First-principles data

Formula  Space group  Functional  Shear modulus [GPa]  Young's modulus E [GPa]
Rb3CuSe2  R-3c  r2SCAN+rVV10  6  16